Calculated properties

Task: estimate the DFT-r2SCAN result for an ordered alloy with P on 1 of 8 As sites in GaAs (F-43m) (neutral Ga8As7P cell of symmetry F-43m, in shear on (111) along [11-2], other stresses relaxed).
Answer: shear component of the Cauchy stress at an imposed shear strain of 42% 6.51 GPa, shear component of the Cauchy stress at an imposed shear strain of 45.5% 6.40 GPa and shear component of the Cauchy stress at an imposed shear strain of 49% 6.20 GPa

Task: estimate the RPBE result for NiAl3 (Pnma, orthorhombic) (cementite-type, c < a < b, (010) plane sheared toward [100], other stresses relaxed).
Answer: shear component of the Cauchy stress at an imposed shear strain of 1.4% 0.89 GPa, shear component of the Cauchy stress at an imposed shear strain of 3.5% 2.21 GPa, shear component of the Cauchy stress at an imposed shear strain of 7% 4.41 GPa, shear component of the Cauchy stress at an imposed shear strain of 10.5% 6.53 GPa, shear component of the Cauchy stress at an imposed shear strain of 14% 8.05 GPa and shear component of the Cauchy stress at an imposed shear strain of 17.5% 8.95 GPa

Q: What does DFT-PBEsol give for Mo5Si3 (I4/mcm) (W5Si3-type structure, in shear on (110) along [1-11], other stresses relaxed)?
A: The shear component of the Cauchy stress at an imposed shear strain of 1.4% is 1.91 GPa, the shear component of the Cauchy stress at an imposed shear strain of 3.5% is 4.73 GPa, the shear component of the Cauchy stress at an imposed shear strain of 7% is 9.12 GPa, the shear component of the Cauchy stress at an imposed shear strain of 10.5% is 12.9 GPa, the shear component of the Cauchy stress at an imposed shear strain of 14% is 15.7 GPa and the shear component of the Cauchy stress at an imposed shear strain of 17.5% is 17.7 GPa.

Task: estimate the RPBE result for RuO2 (P4_2/mnm, tetragonal) (rutile-type structure, shear on (010) along [001], other stresses relaxed).
Answer: shear component of the Cauchy stress at an imposed shear strain of 21% 21.1 GPa and shear component of the Cauchy stress at an imposed shear strain of 24.5% 23.3 GPa

Task: estimate the DFT-PBEsol result for CuBe (Pm-3m) (in shear on (112) along [-1-11], other stresses relaxed).
Answer: shear component of the Cauchy stress at an imposed shear strain of 1.4% 0.62 GPa, shear component of the Cauchy stress at an imposed shear strain of 3.5% 1.41 GPa, shear component of the Cauchy stress at an imposed shear strain of 7% 2.44 GPa, shear component of the Cauchy stress at an imposed shear strain of 10.5% 3.07 GPa, shear component of the Cauchy stress at an imposed shear strain of 14% 3.37 GPa and shear component of the Cauchy stress at an imposed shear strain of 17.5% 3.84 GPa

Q: What does DFT-r2SCAN give for VAl3 (I4/mmm, tetragonal) (D0₂₂, (001)[010] shear, other stress components relaxed) (remark: past the first instability in r2SCAN)?
A: The shear component of the Cauchy stress at an imposed shear strain of 24.5% is 19.5 GPa, the shear component of the Cauchy stress at an imposed shear strain of 26.8% is 19.8 GPa, the shear component of the Cauchy stress at an imposed shear strain of 28% is 19.8 GPa and the shear component of the Cauchy stress at an imposed shear strain of 29.8% is 19.3 GPa.

Task: estimate the DFT-PBEsol result for PtAl2 (Fm-3m, cubic) (fluorite structure, P = −2 GPa, (001)[110] shear, remaining stress components relaxed, shear stress and strain measured from the hydrostatically stretched reference) (remark: past the first instability in r2SCAN).
Answer: shear component of the Cauchy stress at an imposed shear strain of 35% 10.9 GPa and shear component of the Cauchy stress at an imposed shear strain of 35.9% 11.1 GPa

Task: estimate the RPBE result for Ag (Fm-3m, cubic) ((110)[001] shear loading, all other σij = 0) (remark: past the first instability in r2SCAN).
Answer: shear component of the Cauchy stress at an imposed shear strain of 17.5% 5.07 GPa, shear component of the Cauchy stress at an imposed shear strain of 21% 5.53 GPa, shear component of the Cauchy stress at an imposed shear strain of 24.5% 5.65 GPa and shear component of the Cauchy stress at an imposed shear strain of 28% 5.47 GPa

Task: estimate the RPBE result for Co (Fm-3m, cubic) ((111)[-1-12] shear loading, all other σij = 0) (remark: past the first instability in PBEsol).
Answer: shear component of the Cauchy stress at an imposed shear strain of 17.5% 13.6 GPa, shear component of the Cauchy stress at an imposed shear strain of 21% 14.8 GPa, shear component of the Cauchy stress at an imposed shear strain of 24.5% 14.9 GPa, shear component of the Cauchy stress at an imposed shear strain of 28% 15.0 GPa, shear component of the Cauchy stress at an imposed shear strain of 31.5% 15.2 GPa and shear component of the Cauchy stress at an imposed shear strain of 35% 15.0 GPa

Q: What does DFT-PBEsol give for an ordered alloy with P on 1 of 16 Ge sites in Ge (Fd-3m) (neutral Ge15P cell of symmetry F-43m, in shear on (111) along [11-2], other stresses relaxed)?
A: The shear component of the Cauchy stress at an imposed shear strain of 38.5% is 3.62 GPa.

Task: estimate the DFT-PBEsol result for TaSi2 (P6_222, hexagonal) (C40 crystal, shear plane (11-20), shear direction [0001], cell otherwise free to relax).
Answer: shear component of the Cauchy stress at an imposed shear strain of 1.4% 1.97 GPa, shear component of the Cauchy stress at an imposed shear strain of 3.5% 4.90 GPa, shear component of the Cauchy stress at an imposed shear strain of 7% 9.66 GPa, shear component of the Cauchy stress at an imposed shear strain of 10.5% 14.1 GPa, shear component of the Cauchy stress at an imposed shear strain of 14% 17.9 GPa and shear component of the Cauchy stress at an imposed shear strain of 17.5% 20.7 GPa

Task: estimate the DFT-PBEsol result for InAs (F-43m, cubic) ((111)[-1-12] shear loading, all other σij = 0).
Answer: shear component of the Cauchy stress at an imposed shear strain of 1.4% 0.30 GPa, shear component of the Cauchy stress at an imposed shear strain of 3.5% 0.77 GPa, shear component of the Cauchy stress at an imposed shear strain of 7% 1.61 GPa, shear component of the Cauchy stress at an imposed shear strain of 10.5% 2.51 GPa, shear component of the Cauchy stress at an imposed shear strain of 14% 3.39 GPa and shear component of the Cauchy stress at an imposed shear strain of 17.5% 4.24 GPa

Task: estimate the optB88-vdW result for SnS2 (P-3m1) (1T polytype, in shear on (0001) along [1-100], other stresses relaxed) (remark: the indices depend on the axes' setting, which may be turned 180° about c from the usual one).
Answer: shear component of the Cauchy stress at an imposed shear strain of 14% 0.31 GPa